formula & system & method & remark & result \\
\hline
monoclinic hafnium dioxide & silicon incorporated on the hafnium sublattice next to zirconium incorporated on the hafnium sublattice, charge -1, C1 symmetry, local vibrational mode: the highest of 2, mainly a stretch of O-Si & DFT-r2SCAN & - & fraction of the mode's kinetic energy on one O atom 1.67 Å from the defect Si atom 0.70; mode kinetic energy fraction on the defect Si 0.15; fraction of the mode's kinetic energy on one O atom 1.70 Å from the defect Si atom 0.06 \\
gallium(III) nitride & silicon incorporated on the gallium sublattice next to a gallium vacancy, charge 0, C1 symmetry, local vibrational mode: the 5th highest of 7, in a phonon gap & DFT-r2SCAN & the ground state's spin is unsure & fraction of the mode's kinetic energy on an N atom 1.80 Å from the defect's Si (3rd largest fraction among 3 such atoms) 0.03; angle of the mode eigenvector to the crystallographic c axis at the defect's silicon atom 89 ° \\
indium(III) phosphide & beryllium incorporated on the indium sublattice, charge -1, Td symmetry, local vibrational mode: the highest of 2, 3-fold degenerate & DFT-r2SCAN & - & mode kinetic energy fraction on the defect Be 0.81; fraction of the mode's kinetic energy on a P atom 2.28 Å from the defect's Be atom (largest fraction among 4 such atoms) 0.04; squared amplitude of the normalized mass-weighted eigenvector on a P atom 2.28 Å from the defect Be, 2nd largest of 4 such values 0.04; 3rd highest kinetic energy distribution (KED) fraction among the 4 phosphorus atoms 2.28 Å from the defect's beryllium 0.04; fraction of the mode's kinetic energy on a P atom 2.28 Å from the defect's Be atom (4th largest fraction among 4 such atoms) 0.04 \\
zinc(II) oxide & gallium incorporated on the zinc sublattice next to sodium incorporated on the zinc sublattice, charge 0, C1 symmetry, local vibrational mode: the 2nd highest of 3 found about its light atoms, mostly of atoms other than the defect's Na & DFT-r2SCAN & the defect has a further local mode, which wasn't calculated; may lie within the host's longitudinal optical band & fraction of the mode's kinetic energy on a nearby O atom (larger contribution of 2 such atoms) 0.21; fraction of the mode's kinetic energy on one O atom 2.17 Å from the defect Na atom 0.17; fraction of the mode's kinetic energy on one O atom 2.16 Å from the defect Na atom 0.12; fraction of the mode's kinetic energy on one O atom 2.19 Å from the defect Na atom 0.07; squared amplitude of the normalized mass-weighted eigenvector on a nearby O atom (smaller value of 2 such atoms) 0.06; kinetic energy fraction of the mode localized on a Ga atom near the defect 0.04 \\